First-principles data

RbZnGaSb2O8 in P42/m, face: (1 2 2) / r2SCAN / relative area of the {122} form in the equilibrium morphology 14 %